Simulation summary

Compound & Symmetry & Case & Functional & Result \\
\hline
Fe₃Cu₄ & R3 & - & GGA-PBEsol & atomic volume 11.2 Å3/atom \\
Nb3W4Mo & P4/mmm & -3% uniaxial strain along [110], other dimensions held & PET-OMat-S (machine-learned potential) & elastic strain energy 17.33 meV atom⁻¹; uniaxial stress (+ tensile, − compressive) -11.43 GPa \\
skutterudite LaOs₄As₁₂ & - & -2.4% uniaxial strain along [111], other dimensions held & r2SCAN meta-GGA & average nearest-neighbor distance 2.486 angstrom; min. Os–1NN distance 2.436 angstrom; maximum distance from Os to its first-shell neighbors 2.450 angstrom \\
Sc₂TiNbGe₂ & P4̄m2 & - & HSE06 hybrid DFT & computed bandgap 0.00 eV \\
Ir₂CoPtSi₂ & P3m1 & - & HISS & net spin moment 0.38 Bohr magnetons per atom \\
Na5CuN2 & I4/mmm & +1% uniaxial strain along [001], other dimensions held & GGA-PBEsol & average DOS within approximately ±0.2 eV of the Fermi level 0.433 states/eV per atom; elastic strain energy 0.631 meV atom⁻¹; uniaxial stress (+ tensile, − compressive) 1.085 GPa \\
FePd₈ & I4/mmm & - & GGA-PBEsol & net spin moment 0.63 Bohr magnetons per atom \\
ZnSnCl6 & R-3 & - & GGA-PBEsol & incompressibility 29 GPa \\
K2NaTa3O9 & P-3m1 & - & DD-PBE0 & computed direct gap Eg,dir 3.938 eV \\
MoAlGe & I4mm & - & r2SCAN meta-GGA & density 7.208 g cm⁻³; average nearest-neighbor distance 2.679 angstrom; length of lattice vector a 3.264 angstrom; lattice parameter c 8.458 angstrom; mean Mo-site bond distance (CN = 14) 2.877 angstrom \\
NiHf & P31m & - & N12-SX & computed bandgap 0.00 eV \\
IrSeSO₈ & Cm & - & HLE16 & largest atomic spin magnetic moment 0.603 μ_B \\